DFT results

We ran r2SCAN on Sr2BeP2 in Cmc21 and found that its mass density is 3.30 g cm⁻³, its decomposition energy (negative if stable) is 40 meV/atom and its E_coh per atom is 3.90 eV per atom. We ran r2SCAN+rVV10 on TmBiTe3 in R3m and found that its mass density is 7.46 g cm⁻³ and its decomposition energy (negative if stable) is 23 meV/atom. When ScMnGe in P-62m is calculated with r2SCAN, the mass density is 5.53 g cm⁻³, the decomposition energy (negative if stable) is -49 meV/atom, the E_coh per atom is 4.39 eV per atom and the density of states at the Fermi level is 0.62 per eV per atom. We ran r2SCAN on Bi2Fe2Al2O9 in Pbam and found that its mass density is 6.22 g cm⁻³, its decomposition energy (negative if stable) is 32 meV/atom and its E_coh per atom is 5.17 eV per atom. When DyPd2P2 in I4/mmm is calculated with r2SCAN, the mass density is 8.88 g cm⁻³, the decomposition energy (negative if stable) is 29 meV/atom and the density of states at the Fermi level is 0.23 per eV per atom. We ran r2SCAN on RuIr7 in Fm-3m and found that its mass density is 21.31 g cm⁻³, its decomposition energy (negative if stable) is 13 meV/atom, its E_coh per atom is 7.02 eV per atom and its density of states at the Fermi level is 0.87 per eV per atom. When AgCu2PS4 in Pmn21 is calculated with r2SCAN, the mass density is 4.43 g cm⁻³, the decomposition energy (negative if stable) is -2 meV/atom and the E_coh per atom is 3.57 eV per atom. We ran r2SCAN+U on Lu16Cu15FeO48 in P1 and found that its mass density is 8.75 g cm⁻³ and its decomposition energy (negative if stable) is 71 meV/atom. We ran r2SCAN+rVV10 on Li4BaMg2 in Cmmm and found that its mass density is 1.77 g cm⁻³, its decomposition energy (negative if stable) is 75 meV/atom, its E_coh per atom is 1.73 eV per atom and its density of states at the Fermi level is 0.69 per eV per atom. We ran r2SCAN+rVV10 on Zn2Te3O8 in C2/c and found that its mass density is 5.69 g cm⁻³, its decomposition energy (negative if stable) is -13 meV/atom and its E_coh per atom is 3.92 eV per atom. When Zr5Sb3S in P63/mcm is calculated with r2SCAN, the mass density is 7.51 g cm⁻³, the decomposition energy (negative if stable) is -6 meV/atom, the E_coh per atom is 5.40 eV per atom and the density of states at the Fermi level is 0.51 per eV per atom. When wurtz-stannite Li2CdGeO4 is calculated with r2SCAN, the mass density is 4.68 g cm⁻³, the decomposition energy (negative if stable) is -18 meV/atom and the E_coh per atom is 4.35 eV per atom. We ran PBEsol on LiPd7As2 in I4/mmm and found that its mass density is 9.69 g cm⁻³, its decomposition energy (negative if stable) is 74 meV/atom and its density of states at the Fermi level is 0.39 per eV per atom. When WTeO6 in P21/c is calculated with r2SCAN+rVV10, the mass density is 7.01 g cm⁻³, the decomposition energy (negative if stable) is 26 meV/atom and the E_coh per atom is 5.15 eV per atom. We ran r2SCAN on CuAlCr4S8 in F-43m and found that its mass density is 3.76 g cm⁻³, its decomposition energy (negative if stable) is -35 meV/atom and its E_coh per atom is 4.29 eV per atom. When Li2ZrTeO6 in R3 is calculated with r2SCAN, the mass density is 5.11 g cm⁻³, the decomposition energy (negative if stable) is -3 meV/atom and the E_coh per atom is 5.11 eV per atom.